First-principles data

reaction cyclo[CCHCHCHCH]* → CHCHCHCHC* on Si-terminated tetragonal MoSi2(112) by harmonic transition-state theory on optB88-vdW//rev-vdW-DF2 (remark: the same calculation in rev-vdW-DF2 missed its lab check on barriers; the barrier may be too low, as DFT didn't follow the whole path) => log10 of the forward rate coefficient in s⁻¹ at 200 °C 4.8, log10 of the forward rate coefficient in s⁻¹ at 300 °C 6.2, log10 of the forward rate coefficient in s⁻¹ at 400 °C 7.2
reaction Ni(CO)4* → Ni(CO)3* + CO* on Ni/Si-terminated NiSi(111) precovered with 2.6 H per nm², 1.16 nm² cell by harmonic transition-state theory on r²SCAN+rVV10//rev-vdW-DF2 (remark: the same calculation in rev-vdW-DF2 missed its lab check on clean surfaces' barriers; an adsorbed state may be short-lived; only an estimate, as no saddle converged; may be too fast, as any rise to the separated fragments isn't counted) => log10 of the forward rate coefficient in s⁻¹ at 200 °C 11.9, log10 of the forward rate coefficient in s⁻¹ at 300 °C 12.0, log10 of the forward rate coefficient in s⁻¹ at 400 °C 12.0